When H-adsorbed Co(0001) (θ = 4.8 H/nm², initially adsorbate-free surface) (0.63 nm² surface cell) is calculated with r²SCAN+rVV10 (remark: from a provisional projection), the mean H-Co ICOHP (added H bonded to 3 Co, in an hcp hollow) is -1.42 eV and the mean H-Co bond order ICOBI (added H bonded to 3 Co, in an hcp hollow) is 0.20.